Calculated properties

PBEsol gives TiW (Cmmm, No. 65) a DOS near E_F (about ±0.2 eV) of 1.357 states/eV per atom and an average band velocity magnitude at E_F of 4.163 10⁵ m/s.
PBE gives WN (P6_3mc, No. 186) (+4.5% shear strain between [0001] and [1-100]) a DOS near E_F (about ±0.2 eV) of 0.690 states/eV per atom and an average band velocity magnitude at E_F of 3.694 10⁵ m/s.
r2SCAN gives PbCaRu2O6 (I-42m) a DOS near E_F (about ±0.2 eV) of 0.297 states/eV per atom, an electron spin polarization in an energy window around E_F of -81.74 % and a maximum local spin moment of 1.410 μ_B.
WC predicts that TaAs (Fm-3m, No. 225) has a DOS near E_F (about ±0.2 eV) of 0.788 states/eV per atom, an average band velocity magnitude at E_F of 6.025 10⁵ m/s and an energy difference ΔE with respect to the I41md phase of 556.1 meV per atom.